First-principles data

r2SCAN+rVV10 predicts that monoclinic HfO2 (P21/c) (coherent with the (001) plane of the polar phase at +2% biaxial strain, in its own most stable orientation) has a CN_eff(Hf) of 6.7, a mean bond length around Hf of 2.124 Å, a CN_eff(O) of 3.4 and a mean bond length around O of 2.126 Å.